formula	space group	measured	functional	result
4H-germanium	-	Ge (Fd-3m): density = 5.33 g/cm³ (300 K); Ge (diamond structure, Fd-3m): cohesive energy = 3.85 eV per atom (single crystal)	DFT-r2SCAN	density 5.29 g/cm³; energy above competing phases 8 meV/atom; cohesive energy 3.87 eV/atom
ScPt4Al	P4/mmm	-	DFT-r2SCAN	density 15.42 g/cm³; cohesive energy 6.20 eV/atom; states at Fermi level 0.179 per eV per atom
Sr2TcO4	I4/mmm	-	DFT-r2SCAN	density 5.73 g/cm³; energy above competing phases -19 meV/atom; cohesive energy 5.65 eV/atom
Sc2W15Au3	P4/mmm	-	DFT-PBE	density 16.91 g/cm³; energy above competing phases 143 meV/atom; cohesive energy 7.23 eV/atom; states at Fermi level 0.64 per eV per atom